Simulation summary

Within mBEEF, tetragonal MgAgCaSi2 (I-4m2, #119) (cell parameters taken from CaAgZnSi2) is found to have an average DOS within approximately ±0.2 eV of the Fermi level of 0.186 states/eV per atom.